DFT results

Q: What does r2SCAN ΔSCF on r2SCAN+rVV10 geometries give for a surface Sn atom (bonded to 5 O, and to O of the adsorbate; 1.9 Å below the adsorbate-free surface's top heavy atom) beside reacted MoO2Cl2 (turned into Cl2FMoO2 (with F from the slab, on F and Sn)) on fluorinated rutile SnO2(110) surface (4.7 terminal F/nm², 4.7 bridging F/nm²) (coverage 0.78 per nm²) (remark: its lab check passed, but had no case like this; other products may be lower)?
A: The XPS chemical shift of Sn 3d5/2 from the substrate component is -0.24 eV, the Sn 3d5/2 XPS shift due to initial-state effects, measured from the substrate's own peak is -0.29 eV and the final-state component of the Sn 3d5/2 CLS (referenced to the substrate line) is 0.05 eV.

Q: What does HSE06 ΔSCF on r2SCAN+rVV10 geometries give for a Sn atom (in C3H9O3Sn; bonded to 3 O, and to 2 O of the surface) of the adsorbed product of the step O-H* + Sn(OMe)4 → O-Sn(OMe)3* + MeOH on hydroxylated wurtzite ZnO(0001), with 5.6 bridging OH per nm² (coverage 0.92 per nm²) (remark: not checked against measurements; the slab has an unscreened polarization field; the product may have lower forms)?
A: The core-level Sn 3d5/2 binding-energy shift (relative to Sn bonded to 4 O in gaseous Sn(OMe)4) is -3.17 eV.

Task: estimate the r2SCAN ΔSCF on r2SCAN+rVV10 geometries result for a Sn atom (in C6H18N3Sn; bonded to 3 N, and to O of the surface) of the adsorbed product of the step O-H* + Sn(NMe2)4 → O-Sn(NMe2)3* + HNMe2 on SiO2 (amorphous, 4.1 surface OH per nm²) (coverage 0.69 per nm²) (remark: not checked against measurements; one small patch, and a learned potential made the glass; the surface is metastable, as it has a lower form; the product may have lower forms).
Answer: Sn 3d5/2 XPS shift relative to Sn bonded to 4 N in tetrakis(dimethylamido)tin vapor 1.14 eV, initial-state part of the Sn 3d5/2 shift (relative to Sn bonded to 4 N in gaseous Sn(NMe2)4) 1.61 eV and final-state (screening) part of the Sn 3d5/2 shift (relative to Sn bonded to 4 N in gaseous Sn(NMe2)4) -0.47 eV